Within PBEsol, La<sub>2</sub>Cu<sub>3</sub>Ga<sub>6</sub> (space group No. 189) is found to have a density of states within about 0.4 eV of the Fermi level of 0.521 states/eV per atom.
Pd<sub>9</sub>Ni<sub>2</sub>Te (space group No. 123) was studied in PBEsol, where its density of states within about 0.4 eV of the Fermi level equals 1.339 states/eV per atom, its spin polarisation near the Fermi level equals -29.03 % and its largest spin moment on one atom equals 0.702 μB.
A Sn-on-Bi substitution in Cu<sub>4</sub>BiP<sub>10</sub> (space group No. 160) (1 out of 4) was studied in r²SCAN, where its density of states within about 0.4 eV of the Fermi level equals 0.144 states/eV per atom.
A sheet of TiNbMoS6 was studied in r²SCAN (remark: doubtful: the average over energy may be far from the value at the Fermi level itself, and can even change the other way), where its density of states within about 0.4 eV of the Fermi level equals 0.603 states/eV per atom.
A neutral H interstitial defect in Sc<sub>4</sub>Sb<sub>3</sub>Se (space group No. 65) (32-atom supercell) was studied in PBEsol, where its density of states within about 0.4 eV of the Fermi level equals 0.319 states/eV per atom.
C15 TaCo<sub>2</sub> (space group No. 227) was studied in AM05, where its density of states within about 0.4 eV of the Fermi level equals 1.492 states/eV per atom, its spin polarisation near the Fermi level equals -12.99 % and its largest spin moment on one atom equals 0.373 μB.
Within HSE06, TaW<sub>4</sub>Mo (space group No. 11) is found to have a density of states within about 0.4 eV of the Fermi level of 0.314 states/eV per atom.
A neutral Ti monovacancy (site 2 of 2) in Ti<sub>3</sub>Ir<sub>2</sub>NiInAl<sub>2</sub> (space group No. 38) (27-atom supercell) was studied in r²SCAN, where its density of states within about 0.4 eV of the Fermi level equals 0.544 states/eV per atom.
A neutral Se-on-Ge antisite in Cu2HgGeSe2Te2 (space group Fmm2) (32-atom cell) was studied in HSE06, where its density of states within about 0.4 eV of the Fermi level equals 0.106 states/eV per atom.
A Ga-on-Ge substitution in PdGeSe<sub>4</sub> (space group No. 2) (1 out of 6) was studied in r2SCAN+D3(BJ), where its density of states within about 0.4 eV of the Fermi level equals 0.341 states/eV per atom.
Within GAM, La<sub>3</sub>Pd<sub>2</sub>Ag (space group No. 167) is found to have a density of states within about 0.4 eV of the Fermi level of 1.287 states/eV per atom.
A Zn-on-Si substitution (next to 6 Hf and 2 Si) in HfSi<sub>2</sub> (space group No. 15) (1 out of 20) was studied in PBEsol, where its density of states within about 0.4 eV of the Fermi level equals 0.217 states/eV per atom.
Within HSE06, a Pb-on-Ti substitution in TiPdTe<sub>4</sub> (space group No. 164) (1 out of 4) is found to have a density of states within about 0.4 eV of the Fermi level of 0.301 states/eV per atom.
TaSnS<sub>3</sub>Se (space group No. 156) was studied in optB88-vdW, where its density of states within about 0.4 eV of the Fermi level equals 0.307 states/eV per atom.
Within r²SCAN, a Pb-on-Zr substitution (site 3 of 3) in ZrNbCN (space group No. 156) (1 out of 12) is found to have a density of states within about 0.4 eV of the Fermi level of 0.276 states/eV per atom.
Ba<sub>4</sub>In<sub>2</sub>O (space group No. 11) was studied in r2SCAN+D3(BJ), where its density of states within about 0.4 eV of the Fermi level equals 0.724 states/eV per atom.
A Cu-on-Ni substitution in Pd<sub>5</sub>Ni<sub>4</sub> (space group No. 71) (12.5% Cu doping) was studied in PBEsol, where its density of states within about 0.4 eV of the Fermi level equals 1.429 states/eV per atom, its spin polarisation near the Fermi level equals -52.09 %, its net spin moment of the cell equals 7.945 μB and its largest spin moment on one atom equals 0.827 μB.
Within AM05, a Zn-on-Al substitution (10-fold site) in Nb<sub>2</sub>Al<sub>3</sub> (space group No. 43) (1 out of 18) is found to have a density of states within about 0.4 eV of the Fermi level of 0.519 states/eV per atom.
GdCuAl4Ge2 (space group C2/m) was studied in PBEsol, where its density of states within about 0.4 eV of the Fermi level equals 0.529 states/eV per atom, its spin polarisation near the Fermi level equals -61.77 % and its largest spin moment on one atom equals 6.952 μB.
Within PBEsol, a Pd-on-Ni substitution (next to 4 Co, 2 Fe, 2 Mn and 4 Ni) in MnFeCo<sub>2</sub>Ni<sub>4</sub> (space group No. 115) (1 out of 16) is found to have a density of states within about 0.4 eV of the Fermi level of 1.088 states/eV per atom, a spin polarisation near the Fermi level of -7.32 %, a net spin moment of the cell of 43.26 μB and a largest spin moment on one atom of 2.932 μB.
CaNbBi<sub>2</sub>O<sub>8</sub> (space group No. 65) was studied in PBEsol, where its density of states within about 0.4 eV of the Fermi level equals 0.164 states/eV per atom.
Within BEEF-vdW, YRuCu (space group No. 12) is found to have a density of states within about 0.4 eV of the Fermi level of 0.684 states/eV per atom.
Within HISS, a Hf-on-Ti substitution (13-fold site) in ZrTi<sub>4</sub>Ir (space group No. 12) (1 out of 24) is found to have a density of states within about 0.4 eV of the Fermi level of 0.537 states/eV per atom.
Sr<sub>3</sub>YAu<sub>4</sub>Al<sub>4</sub> (space group No. 6) was studied in v2-sregTM, where its density of states within about 0.4 eV of the Fermi level equals 0.543 states/eV per atom.
CaPdIn (space group No. 157) was studied in HSE06, where its density of states within about 0.4 eV of the Fermi level equals 0.409 states/eV per atom.
Within SOGGA11, a neutral Ga monovacancy (next to 7 Rh and 1 Ru) in RuRh<sub>2</sub>Ga<sub>3</sub> (space group No. 164) (36-atom supercell) (remark: doubtful) is found to have a density of states within about 0.4 eV of the Fermi level of 0.349 states/eV per atom.
Within LDA, a Mo-on-Ta substitution in TaFeAs (space group No. 62) (1 out of 8) is found to have a density of states within about 0.4 eV of the Fermi level of 0.625 states/eV per atom.
MoP (space group No. 156) was studied in optPBE-vdW, where its density of states within about 0.4 eV of the Fermi level equals 0.419 states/eV per atom.
Pt<sub>2</sub>Ni<sub>3</sub>Cu<sub>5</sub> (space group No. 187) was studied in HISS, where its density of states within about 0.4 eV of the Fermi level equals 0.388 states/eV per atom.
Within r2SCAN+SOC, Ga substituting for Ge in Hf2Ge (space group I4/mcm) (1 in 8) is found to have a density of states within about 0.4 eV of the Fermi level of 0.450 states/eV per atom.
A neutral Cu antisite on the As site in Cu<sub>3</sub>AsSe<sub>4</sub> (space group No. 31) (32-atom supercell) was studied in PBEsol, where its density of states within about 0.4 eV of the Fermi level equals 0.501 states/eV per atom.
Within r²SCAN, a neutral Ga monovacancy (site 1 of 4) in Sc<sub>2</sub>TiGa<sub>9</sub> (space group No. 123) (24-atom supercell) is found to have a density of states within about 0.4 eV of the Fermi level of 0.345 states/eV per atom.